## 4H-SiC (P63mc) with Tl on 2.78% of the C sites (1.3×10²¹ cm⁻³), periodic array of neutral dopants, site beside 4 Si (hexagonal), at the undoped r2SCAN lattice, site symmetry 3m, no spin-orbit coupling
TASK on r²SCAN geometries results
remark: not checked against measurements; another form is close in energy, and other methods may prefer it
shift of the valence band edge on doping (aligned at the host's cores): -0.183 eV
spectral weight kept by the valence band edge: 81 %
share of the valence band edge on Tl: 0.7 %
spin splitting of the valence band edge (minority minus majority): 0.008 eV
shift of the conduction band edge on doping (aligned at the host's cores): -0.005 eV
spectral weight kept by the conduction band edge: 85 %

## In2O3 (Ia-3) with F on 1.04% of the O sites (4.8×10²⁰ cm⁻³), periodic array of neutral dopants, at the undoped r2SCAN lattice, no spin-orbit coupling
LAK on r²SCAN geometries results
remark: not checked against measurements
shift of the valence band edge on doping (aligned at the host's cores): -0.013 eV
spectral weight kept by the valence band edge: 98 %
share of the valence band edge on F: 0.0 %
shift of the conduction band edge on doping (aligned at the host's cores): -0.038 eV
spectral weight kept by the conduction band edge: 99 %
share of the conduction band edge on F: 0.2 %

## MgZnO2 (Pmc21) with Cl on 6.25% of the O sites (2.6×10²¹ cm⁻³), ordered alloy, periodic array of neutral dopants, site beside 2 Mg and 2 Zn, at the undoped r2SCAN lattice, site symmetry m, no spin-orbit coupling
TASK on r²SCAN geometries results
remark: not checked against measurements; another form is close in energy, and other methods may prefer it
shift of the valence band edge on doping (aligned at the host's cores): -0.119 eV
spectral weight kept by the valence band edge: 87 %
share of the valence band edge on Cl: 0.8 %
shift of the conduction band edge on doping (aligned at the host's cores): -0.087 eV
spectral weight kept by the conduction band edge: 96 %
share of the conduction band edge on Cl: 3.0 %

## 2H-CdS (P6₃mc) with Al substituting for 1.39% of the Cd, 2.8×10²⁰ cm⁻³, ordered doping with neutral centers, lattice parameters constrained to undoped r2SCAN+rVV10 values, excluding spin-orbit coupling
r²SCAN results
remark: not checked against measurements
shift of the valence band edge on doping (aligned at the host's cores): -0.028 eV
spectral weight kept by the valence band edge: 97 %
share of the valence band edge on Al: 0.0 %
shift of the conduction band edge on doping (aligned at the host's cores): -0.033 eV
spectral weight kept by the conduction band edge: 99 %
share of the conduction band edge on Al: 0.5 %

## 2H-MoS2 (P63/mmc) with Tc on 4.17% of the Mo sites (7.7×10²⁰ cm⁻³), bulk layered crystal, periodic array of neutral dopants, at the undoped r2SCAN+rVV10 lattice, site symmetry mm2, no spin-orbit coupling
r²SCAN on r²SCAN+rVV10 geometries results
remark: not checked against measurements; another form is close in energy, and other methods may prefer it
shift of the valence band edge on doping (aligned at the host's cores): -0.030 eV
spectral weight kept by the valence band edge: 96 %
share of the valence band edge on Tc: 3.9 %
spin splitting of the valence band edge (minority minus majority): 0.046 eV

## γ-InSe (R3m) with Zn on 2% of the In sites (3.4×10²⁰ cm⁻³), bulk layered crystal, periodic array of neutral dopants, site beside 3 Se and 1 In (in its layer's lower half, along z), at the undoped r2SCAN+rVV10 lattice, site symmetry 3m, no spin-orbit coupling
TASK on r²SCAN+rVV10 geometries results
remark: not checked against measurements; another form is close in energy, and other methods may prefer it
shift of the valence band edge on doping (aligned at the host's cores): 0.073 eV
spectral weight kept by the valence band edge: 95 %
share of the valence band edge on Zn: 1.6 %
shift of the conduction band edge on doping (aligned at the host's cores): 0.036 eV
spectral weight kept by the conduction band edge: 99 %
share of the conduction band edge on Zn: 0.3 %

## N-doped diamond (Fd-3m) with [N] = 5.5×10²¹ cm⁻³ (3.12 at.% on C sites), non-SOC calculation, ordered array of charge-neutral dopants, undoped r2SCAN cell parameters, dopant point group 3m
r²SCAN results
remark: not checked against measurements
shift of the valence band edge on doping (aligned at the host's cores): -0.084 eV
spectral weight kept by the valence band edge: 93 %
share of the valence band edge on N: 6.5 %
spin splitting of the valence band edge (minority minus majority): 0.068 eV
shift of the conduction band edge on doping (aligned at the host's cores): -0.179 eV
spectral weight kept by the conduction band edge: 69 %

## crystalline germanium (Fd-3m) with 6.8×10²⁰ cm⁻³ of selenium impurities occupying 1.56% of the lattice sites, periodic charge-neutral doping, pristine r2SCAN lattice constants, SOC not included, using the L-valley conduction band edge
LAK on r²SCAN geometries results
remark: not checked against measurements; its carriers are neither clearly free nor bound
shift of the valence band edge on doping (aligned at the host's cores): -0.101 eV
spectral weight kept by the valence band edge: 96 %
share of the valence band edge on Se: 1.8 %
shift of the conduction band edge on doping (aligned at the host's cores): -0.123 eV
spectral weight kept by the conduction band edge: 93 %
share of the conduction band edge on Se: 2.0 %

## Si3Ge:Pb (P-4m2, 12.5% of Ge sites, [Pb] = 1.5×10²¹ cm⁻³), ordered-alloy model without spin-orbit coupling, periodic arrangement of neutral dopant atoms, undoped bulk r2SCAN cell dimensions
TASK on r²SCAN geometries results
remark: not checked against measurements
shift of the valence band edge on doping (aligned at the host's cores): 0.110 eV
spectral weight kept by the valence band edge: 95 %
share of the valence band edge on Pb: 7.8 %
shift of the conduction band edge on doping (aligned at the host's cores): -0.131 eV
spectral weight kept by the conduction band edge: 92 %
share of the conduction band edge on Pb: 9.6 %

## heavily C-doped InAlP2 (P-4m2) with 3.12% substitution on the In sublattice (3.4×10²⁰ cm⁻³), chemically ordered alloy, neutral supercell dopants, host r2SCAN lattice constants, m site symmetry, SOC neglected
TASK on r²SCAN geometries results
remark: not checked against measurements; another form is close in energy, and other methods may prefer it
shift of the valence band edge on doping (aligned at the host's cores): 0.040 eV
spectral weight kept by the valence band edge: 73 %
share of the valence band edge on C: 0.3 %
spin splitting of the valence band edge (minority minus majority): 0.023 eV
shift of the conduction band edge on doping (aligned at the host's cores): 0.052 eV
spectral weight kept by the conduction band edge: 76 %

## In2O3 (Ia-3) with H on 1.04% of the O sites (4.8×10²⁰ cm⁻³), periodic array of neutral dopants, at the undoped r2SCAN lattice, no spin-orbit coupling
TASK on r²SCAN geometries results
remark: not checked against measurements
shift of the valence band edge on doping (aligned at the host's cores): -0.011 eV
spectral weight kept by the valence band edge: 97 %
share of the valence band edge on H: 0.0 %
shift of the conduction band edge on doping (aligned at the host's cores): 0.062 eV
spectral weight kept by the conduction band edge: 97 %
share of the conduction band edge on H: 1.0 %

## 3C-SiC (F-43m) containing 3.0×10²¹ cm⁻³ of substitutional Be_Si (6.25% of the Si sublattice), non-SOC calculation, ordered array of charge-neutral dopants, undoped r2SCAN cell parameters, dopant point group -43m
LAK on r²SCAN geometries results
remark: not checked against measurements; another form is close in energy, and other methods may prefer it
shift of the valence band edge on doping (aligned at the host's cores): 0.354 eV
spectral weight kept by the valence band edge: 82 %
share of the valence band edge on Be: 4.7 %
spin splitting of the valence band edge (minority minus majority): 0.076 eV
shift of the conduction band edge on doping (aligned at the host's cores): 0.311 eV
spectral weight kept by the conduction band edge: 99 %